First-principles data

O-site N in amorphous In-Ga mixed oxide ([In]:[Ga] = 2:1) / DD-PBE0 (remark: a learned potential made the glass; not checked against measurements, and a related check on crystals missed; a single hole may be bound too weakly) / standard deviation over sites of the transition level (+1/0) 0.47 eV / standard deviation over sites of the transition level (0/-1) 0.28 eV / standard deviation over sites of the transition level above valence band (+1/0) 0.44 eV / standard deviation over sites of the transition level above valence band (0/-1) 0.31 eV
a-SiO2 (4.1 OH/nm²), tricarbonyl(1,3-cyclohexadiene)ruthenium adsorbed on a full inhibitor layer of bis(dimethylamino)dimethylsilane (bound by SiMe2(NMe2)2 + H* → SiC4H12N* + C2H7N; 2.1 per nm²), in-plane cell area 1.45 nm² / transition-state theory on optB88-vdW//r2SCAN+rVV10 (remark: not checked against measurements; one patch of a glass that a learned potential made; the slab has a lower form; with estimated vibrations) / Arrhenius activation energy of molecular desorption (250 °C) 0.88 eV / log10 of the rate constant of molecular desorption in s⁻¹ (150 °C) 7.6 / log10 of the rate constant of molecular desorption in s⁻¹ (250 °C) 9.6 / log10 of the rate constant of molecular desorption in s⁻¹ (350 °C) 10.9
ditungsten nitride (I4_1/amd, tetragonal), r2SCAN lattice parameters and atomic positions / r²SCAN (remark: the lattice has imaginary phonons at 295 K in one or more functionals) / mean Fermi velocity 5.53 ×10⁵ m/s
ligand-exchange equilibrium [Sb(OH)3] + C6H6O2 ⇌ [Sb(C6H4O2)(OH)(H2O)] + H2O in water, ligand, in any protonation state: catecholate / DLPNO-CCSD(T)/CBS//B3LYP-D4 plus ωB97M-V/SMD solvation with no outer waters (remark: not checked against measurements, and ωB97M-V/SMD's mean absolute error on binding constants is 8.1 log units) / log10 of the equilibrium constant at 25 °C 1.2
amorphous 1:4:1 indium-gallium-zinc oxide, O vacancy (charge +1; the missing O was bonded to 1 In, 2 Ga and 1 Zn; nearest metals Ga at 1.7 Å, Zn at 2.0 Å, Ga at 2.3 Å, In at 2.4 Å and Ga at 3.5 Å) / LAK on r2SCAN geometries (remark: not checked against measurements; a learned potential made the glass; this form is never the stable one in HSE06) / standard deviation of the whole ESR pattern from In, Ga and H hyperfine splittings 71.0 mT / standard deviation of the whole ESR pattern from In, Ga and H hyperfine splittings (without the nucleus that adds most) 3.9 mT / participation ratio of the spin (as a share of a cell of about 170 atoms) 0.039
amorphous In-Ga-Zn oxide (In:Ga:Zn = 2:1:1), Ga atom (bonded to 4 O; 2.35 Å from the defect) at interstitial H (charge -1; as H on metal; nearest metals In at 1.8 Å, Ga at 2.4 Å, In at 2.6 Å, In at 3.2 Å and Zn at 3.4 Å) / LAK on r2SCAN geometries (remark: such values missed their lab check; a learned potential made the glass; usually not the lowest form at this charge; includes a lasting rearrangement of the glass) / quadrupole coupling C_Q of ⁷¹Ga -14.2 MHz
unsupported 10-cation-layer (110) slab cleaved from ferroelectric o-HfO2 (Pca21), polar axis along c, clean surfaces / r2SCAN+rVV10 (remark: not checked against measurements) / effective coordination number in cation layer 1 (counted from the surface, mean of both faces) 5.3 / effective coordination number in cation layer 2 (counted from the surface, mean of both faces) 6.7 / effective coordination number in cation layer 3 (counted from the surface, mean of both faces) 6.9 / effective coordination number in cation layer 4 (counted from the surface, mean of both faces) 6.8 / effective coordination number in cation layer 5 (counted from the surface, mean of both faces) 6.8
pristine α-Al2O3(0001), intact adsorbed CoCp(CO)2, coverage = 0.73/nm2 / r2SCAN on r2SCAN+rVV10 geometries / shift of the vacuum level by the adsorbate (relative to the adsorbate-free surface) -0.90 eV
polar orthorhombic (Pca21) ZrO2 with Ce on 6.25% of the cation sites, (111) film at -3% biaxial strain, one quasi-random Zr30Ce2O64 cell, uniform polarization reversal with oxygen crossing the cation planes, through Pbcm / GGA-PBEsol (remark: not checked against measurements) / switching barrier 108.2 meV per formula unit / energy of the reversed state relative to the start, with the dopants left in place 8.0 meV per formula unit / spontaneous polarization (half the charge switched along c) 66.2 μC/cm²
substrate-free cubic CeO2 film (Fm-3m fluorite phase, (110) orientation, 8 cation layers), H2O adsorbed on both faces, 2 per 42 Å² on each / r2SCAN+rVV10 (remark: not checked against measurements) / mean bond length in cation layer 1 (counted from the surface, mean of both faces) 2.302 Å / mean bond length in cation layer 2 (counted from the surface, mean of both faces) 2.348 Å / mean bond length in cation layer 3 (counted from the surface, mean of both faces) 2.350 Å / mean bond length in cation layer 4 (counted from the surface, mean of both faces) 2.350 Å
isolated neutral B–Mn diatomic system, lowest potential curve found, separated-atom asymptote set to zero / scalar-relativistic Hartree-Fock (remark: not checked against measurements) / interaction energy (0.35 Å apart) 756.5 eV / interaction energy (0.4 Å apart) 543.1 eV / interaction energy (0.45 Å apart) 401.7 eV / interaction energy (0.5 Å apart) 301.4 eV / interaction energy (0.6 Å apart) 170.0 eV / interaction energy (0.7 Å apart) 96.86 eV
c-boron nitride, pair made of a H interstitial defect and a substitutional C impurity at the N site, lowest formation energy configuration for each q / DD-r2SCAN (remark: not checked against measurements) / lowest principal value of the elastic dipole (positive if it expands the crystal) (charge 0) 7.5 eV / middle principal value of the elastic dipole (positive if it expands the crystal) (charge 0) 8.8 eV / highest principal value of the elastic dipole (positive if it expands the crystal) (charge 0) 13.2 eV
AlH3F* on Al/Ir-terminated IrAl(110) / optB88-vdW//rev-vdW-DF2 (remark: the same calculation in rev-vdW-DF2 missed its lab check) / formation energy (against Al(s), HF(g) and H2(g)) -4.26 eV
heavily arsenic-doped 3C-SiC (F-43m, doping concentration 1.5×10²¹ cm⁻³, 3.12% Si-site substitution), periodically doped with neutral impurities, r2SCAN cell parameters from before doping, excluding SOC / HSE06 on r2SCAN geometries (remark: not checked against measurements) / band velocity relative to the undoped band's (corrected for the array's band folding, at the Fermi surface) 1 / spectral weight kept by the unfolded band (at the Fermi surface) 99 % / share of the band on As (at the Fermi surface) 4.3 % / share of the band on the replaced atom before doping (at the Fermi surface) 2.2 %
CoSi2(111) without adsorbates, its outer trilayer consisting of one Co plane between two Si planes, Cl atom (in BCl2; bonded to B) of reacted BCl3 (split into BCl2 (on Co and Si) and Cl (on Co and Si)), coverage = 0.91/nm2 / r2SCAN on r2SCAN+rVV10 geometries (remark: other products may be lower) / Bader charge of Cl (ground state) -0.71 e / Bader charge of Cl (with the core hole, counting its charge) -0.06 e / adsorbate's gain of Bader electrons with the core hole (which overstates the charge transfer) 0.67
clean Si(001)-(2×1) surface, band of the symmetric Si-H stretch of SiH2 bonded to C and Ge (one mode per cell) at the reacting site after the step SiH3CH3(g) → SiH2CH3* + H* (at neighbouring atoms of two dimers in one row (bare Si and bare Ge)), 2.4 nm² per periodic cell / GGA-PBEsol (remark: the product may have lower forms) / mean length of the stretching bonds 1.499 Å